Simulation summary

| Formula | Symmetry | Theory | Result |
|---|---|---|---|
| RbRuCl6 | Cccm, #66 | r2SCAN+rVV10 shifted to the HSE06 gap | theoretical onset energy in excess of the band gap Eg 0.19 eV; direct absorption edge (α = 10 μm⁻¹) 2.17 eV; α_dir(589 nm) 3.5 per μm; ideal PCE at 0.5 μm absorber thickness (direct transitions only) 20.6 % |
| MnNi4Pt | Cmmm, #65 | r²SCAN | perceptual lightness L* 83; CIELAB red-green coordinate a* 2; CIE b* 5; C* 5 |
| Ti4BiSb | I4mm | r²SCAN | saturation magnetic polarisation Js 0.17 T; Fermi-level spin polarization 38 % |
| Ca4SmO(BO3)3 | Cm, #8 | r²SCAN | energy separation between the two highest valence bands 0.16 eV |